{"formula": "NiAs-type CrSe", "case": "+5.4% shear, axes [1-100] and [0001]", "xc": "DFT (PBE)", "remark": "not the ground state", "mean nearest-neighbour (NN) spacing [angstrom]": 2.605, "shortest Se nearest-neighbour distance [angstrom]": 2.598, "d_max from Se to its first coordination shell [angstrom]": 2.736}
{"formula": "IrSi", "sg": "Pm-3m", "case": "cell parameters taken from CoSi", "xc": "DFT (PBE)", "mean nearest-neighbour (NN) spacing [angstrom]": 2.412, "Ir-site bond length averaged over the 8 nearest neighbours [angstrom]": 2.412}
{"formula": "K2MgHfO4", "sg": "C2/m", "case": "uniaxially strained by +2% along [001], zero transverse strain", "xc": "DFT (PBEsol)", "mean nearest-neighbour (NN) spacing [angstrom]": 2.249, "shortest K nearest-neighbour distance [angstrom]": 2.671, "d_max from K to its first coordination shell [angstrom]": 2.730}
{"formula": "Hf2ZrSiO8", "sg": "R3m", "case": "on the lattice of Hf2ZrTiO8", "xc": "DFT (PBEsol)", "mean nearest-neighbour (NN) spacing [angstrom]": 2.065, "Si-site bond length averaged over the 8 nearest neighbours [angstrom]": 2.033}
{"formula": "HfTa4NbC6", "sg": "P3m1", "case": "+2.4% uniaxial strain along [11-20], other dimensions held", "xc": "DFT (PBEsol)", "mean nearest-neighbour (NN) spacing [angstrom]": 2.226, "shortest Hf nearest-neighbour distance [angstrom]": 2.270, "d_max from Hf to its first coordination shell [angstrom]": 2.309}
{"formula": "AgFeO2", "sg": "R-3m", "case": "uniaxially strained by +4.5% along [1-100], zero transverse strain", "xc": "DFT (PBEsol)", "mean nearest-neighbour (NN) spacing [angstrom]": 1.984, "shortest Ag nearest-neighbour distance [angstrom]": 2.164, "d_max from Ag to its first coordination shell [angstrom]": 2.164}
{"formula": "InGa7Se7S", "sg": "P3m1", "case": "+2% uniaxial strain along [11-20], other dimensions held", "xc": "PBE+D3(BJ)", "mean nearest-neighbour (NN) spacing [angstrom]": 2.481, "shortest Se nearest-neighbour distance [angstrom]": 2.488, "d_max from Se to its first coordination shell [angstrom]": 2.504}
{"formula": "Ta2W2Se3STe4", "case": "2D sheet", "xc": "DFT (PBE)", "mean nearest-neighbour (NN) spacing [angstrom]": 2.577, "vertical height h between the lowest and highest atoms [angstrom]": 3.904, "length of lattice vector a [angstrom]": 6.970, "lattice parameter b [angstrom]": 12.04, "W-site bond length averaged over the 6 nearest neighbours [angstrom]": 2.650}